DFT results

Q: What does GGA-PBEsol give for interstitial O at the asymmetric 53° (12 -10 -2 3)/(-4 -6 10 13) grain boundary in hcp Ru (site ranked 12 of 161 from the most stable by a learned potential, 0.77 solute atoms per nm²) (remark: not checked against measurements; it moved off that site as it relaxed)?
A: The solute segregation energy with respect to the most stable solute site in bulk Ru (negative for attraction) is -2.64 eV.